First-principles data

compound & case & theory & remark & initial-state In 1s binding-energy shift (relative to its element's mean in the defect-free film) [eV] & initial-state In 1s binding-energy shift (relative to the same atom without the defect) [eV] \\
\hline
amorphous InGaZnO4 (cooled at 270 K/ps) & In atom (bonded to 4 O and 1 H; to 6 O without the defect; 1.93 Å from the defect) at interstitial H (charge -1; as H on metal; nearest metals In at 1.9 Å, In at 1.9 Å, Zn at 2.9 Å, Ga at 3.1 Å and Zn at 3.7 Å) & DFT-r2SCAN & not checked against measurements; a learned potential made the glass; usually not the lowest form at this charge; without the cell's charged background, about 0.2 eV higher per unit of positive charge; with the core hole its sign may differ & 0.39 & 0.20 \\